Relaxed structures from a DFT study of a Ga dangling bond (backed by three N) near the interface of SiO2 on the polar faces of Al0.25Ga0.75N

They can include metastable forms and reference structures, such as a clean host or a free molecule. Learned potentials proposed many of the starting structures, and made any amorphous part.

A reaction's end (Al20FGa59H7N75O73Si33), relaxed in HSE06:
268
Lattice="11.4786 0 0 -0.4415 11.4701 0 0.8757 -0.6175 24.9292" pbc="T T T"
N 2.282 8.837 0.446
N 8.475 7.179 0.489
N 4.601 11.059 0.592
N 9.379 4.157 0.686
N 6.22 4.89 0.746
N 3.275 5.714 0.715
N 0.141 6.443 0.703
N 5.404 7.928 0.685
N 1.011 3.39 0.85
N 10.734 9.56 0.843
N 7.759 10.316 0.849
N 1.857 0.41 0.873
N 10.348 1.135 0.936
N 7.199 1.902 0.875
N 4.11 2.692 0.959
Ga 8.006 5.408 1.249
Ga 10.272 7.71 1.229
Ga 4.074 9.294 1.213
Ga 3.721 0.845 1.315
Ga 11.132 4.696 1.334
Ga 1.901 7.029 1.26
Ga 7.197 8.507 1.306
Al 1.03 10.061 1.277
Ga 6.769 0.082 1.352
Ga 8.986 2.393 1.405
Ga 2.764 3.971 1.421
Al 4.998 6.17 1.371
Al 9.464 10.853 1.431
Al 0.569 1.652 1.46
Ga 5.884 3.169 1.504
N 8.004 5.446 3.238
N 1.946 7.008 3.245
N 10.245 7.716 3.206
N 4.082 9.223 3.212
N 1.074 9.979 3.194
N 6.744 0.085 3.3
N 3.699 0.852 3.286
N 0.6 1.641 3.321
N 8.943 2.403 3.346
N 11.141 4.685 3.279
N 4.979 6.215 3.27
N 7.131 8.479 3.252
N 9.416 10.79 3.304
N 5.878 3.204 3.414
N 2.78 3.994 3.353
Ga 1.923 0.322 3.87
Ga 10.295 1.122 3.914
Ga 4.09 2.653 3.946
Ga 1.006 3.434 3.94
Ga 9.361 4.207 3.915
Al 6.287 4.974 3.919
Al 3.236 5.743 3.897
Ga 0.136 6.477 3.86
Ga 8.484 7.217 3.885
Al 5.394 7.982 3.859
Al 2.358 8.755 3.866
Ga 10.754 9.495 3.85
Ga 7.629 10.269 3.902
Ga 4.543 11.016 3.913
Ga 7.178 1.871 3.962
N 1.904 0.33 5.816
N 10.284 1.109 5.848
N 6.284 4.969 5.816
N 3.204 5.746 5.792
N 0.152 6.442 5.832
N 8.488 7.238 5.839
N 5.38 8.016 5.77
N 2.374 8.734 5.784
N 10.739 9.502 5.801
N 7.153 1.836 5.896
N 4.074 2.646 5.887
N 0.968 3.437 5.87
N 9.403 4.209 5.861
N 7.585 10.301 5.858
N 4.56 11.004 5.877
Ga 8.944 2.391 6.439
Al 11.149 4.684 6.431
Al 1.902 6.976 6.387
Ga 10.27 7.729 6.439
Al 4.107 9.245 6.437
Ga 1.029 10.014 6.432
Ga 9.392 10.778 6.417
Al 6.728 0.082 6.466
Ga 3.661 0.838 6.473
Ga 0.582 1.615 6.453
Ga 5.856 3.181 6.484
Ga 2.749 3.965 6.465
Ga 8.038 5.455 6.5
Ga 4.965 6.241 6.509
Ga 7.137 8.499 6.479
N 11.143 4.643 8.311
N 1.904 6.955 8.264
N 4.144 9.217 8.343
N 6.721 0.1 8.359
N 3.624 0.877 8.436
N 0.607 1.562 8.398
N 8.934 2.377 8.358
N 5.819 3.217 8.44
N 2.774 3.932 8.405
N 10.242 7.744 8.397
N 7.1 8.468 8.448
N 1.028 10.062 8.395
N 9.388 10.767 8.352
N 7.983 5.431 8.457
N 5.004 6.238 8.503
Ga 10.265 1.097 8.947
Al 4.07 2.678 8.945
Ga 0.138 6.435 8.879
Ga 2.352 8.718 8.926
Al 1.899 0.333 9.009
Ga 7.165 1.9 9.009
Ga 0.999 3.376 9.014
Ga 9.371 4.157 8.989
Ga 10.725 9.539 8.993
Ga 7.612 10.275 8.978
Ga 4.526 11.02 8.993
Al 6.261 4.943 9.131
Ga 3.198 5.72 9.096
Ga 8.464 7.217 9.065
Al 5.384 7.997 9.141
N 4.035 2.699 10.797
N 0.138 6.423 10.779
N 2.357 8.672 10.828
N 10.257 1.102 10.853
N 9.372 4.09 10.902
N 7.64 10.284 10.893
N 1.905 0.314 10.961
N 7.218 1.902 10.953
N 0.951 3.289 10.963
N 10.727 9.557 11.015
N 4.498 11.013 10.978
N 6.258 4.924 11.089
N 3.105 5.77 11.06
N 8.513 7.218 11.054
N 5.337 8.07 11.126
Ga 3.699 0.934 11.359
Ga 10.347 7.705 11.379
Ga 6.739 0.111 11.506
Al 0.51 1.518 11.518
Al 8.979 2.354 11.528
Ga 11.138 4.639 11.453
Ga 1.103 9.938 11.515
Ga 9.363 10.832 11.513
Ga 5.785 3.069 11.593
Ga 2.704 3.907 11.649
Al 1.73 7.034 11.558
Ga 8.098 5.37 11.662
Ga 7.185 8.544 11.678
Al 3.928 9.319 11.652
Ga 4.907 6.22 11.792
F 0.65 8.075 12.717
O 11.71 0.975 13.145
O 5.188 2.088 13.088
O 9.309 2.166 13.221
H 2.727 3.746 13.176
O 11.251 5.235 13.17
O 2.906 9.645 13.15
O 6.91 -0.133 13.265
H 2.177 6.319 13.345
O 8.598 5.212 13.389
H 1.455 6.064 13.351
O 7.612 8.915 13.427
O 4.994 6.129 13.63
O 9.087 11.075 13.676
Si 10.302 1.118 13.921
Si 7.524 10.408 14.013
Si 9.998 5.258 14.171
Si 5.293 2.324 14.687
Si 3.111 9.29 14.752
O 6.421 3.497 14.874
O 3.382 7.72 14.89
Si 4.25 6.366 15.039
O 10.027 6.626 15.081
O 4.443 10.111 15.066
O 3.8 2.694 15.205
O 10.229 4.065 15.223
O 3.119 5.215 15.284
O 10.657 1.51 15.447
O 7.013 10.499 15.549
O 5.753 1.073 15.59
O 1.222 3.266 15.665
O 1.899 9.598 15.797
Si 2.765 3.743 15.853
Si 5.489 10.979 15.914
Si 11.134 2.985 15.984
O 7.817 5.592 15.969
Si 7.197 4.08 16.164
Si 8.982 6.715 16.303
O 5.198 6.519 16.376
O 8.67 8.303 16.563
O 10.94 9.704 16.683
O 8.242 3.009 16.772
Si 1.005 9.441 17.153
O 6.053 4.241 17.302
O 3.014 3.798 17.427
Si 9.5 9.431 17.399
O 5.097 10.66 17.436
O 10.727 3.071 17.558
Si 5.692 5.753 17.744
O 9.56 6.227 17.738
O 8.619 10.764 17.704
O 1.113 7.987 17.919
Si 9.187 2.98 18.098
O 1.486 10.582 18.222
O 7.017 6.297 18.553
Si 3.183 4.646 18.77
O 4.454 5.658 18.764
O 9.015 1.618 18.924
Si 8.543 5.808 18.934
O 9.917 8.939 18.887
Si 5.479 -0.381 18.985
Si 8.546 0.087 19.045
O 1.891 5.597 18.967
O 8.72 4.199 19.07
O 4.547 0.941 19.152
O 6.98 0.052 19.328
Si 1.445 7.119 19.274
Si 1.745 -0.332 19.744
O 3.431 3.479 19.845
O 4.536 9.781 19.828
O 2.14 1.221 19.944
O 2.679 7.872 19.992
Si 3.618 1.897 20.093
Si 10.028 9.865 20.22
O 11.26 10.893 20.184
O 9.009 6.523 20.295
O 11.664 6.927 20.3
O 8.742 10.815 20.337
Si 3.332 9.156 20.722
O 2.215 10.32 20.794
Si 10.272 7.154 21.084
O 10.139 8.744 21.356
O 4.336 1.919 21.534
O 5.778 -0.238 22.113
O 3.65 8.688 22.253
Si 5.234 1.172 22.62
O 10.134 6.483 22.588
O 5.353 4.211 23.223
O 1.569 7.31 23.239
O 6.149 8.639 23.169
O 11.473 4.277 23.293
O 2.752 4.707 23.34
O 10.189 1.924 23.384
O 6.423 1.95 23.401
O 8.773 4.113 23.384
O 7.401 6.265 23.394
O 1.533 0.877 23.515
O 4.673 6.618 23.543
Ga 6.006 10.374 23.538
O 8.19 -0.56 23.588
O 8.73 8.337 23.561
Si 2.698 8.386 23.55
O 10.321 10.355 23.65
O 4.111 0.657 23.75
Ga 7.011 3.727 23.729
Ga 1.188 5.572 23.677
Si 8.957 6.753 23.675
O 1.994 9.864 23.679
Si 10.197 3.467 23.798
Si 4.2 5.083 23.842
Si 6.147 7.236 23.838
Ga 11.265 0.599 23.885
Si 2.702 -0.056 24.044
Si 8.849 9.858 24.012
H 8.032 1.256 24.781
H 1.914 2.75 24.755
H 11.554 9.043 24.754
H 5.087 2.112 24.877
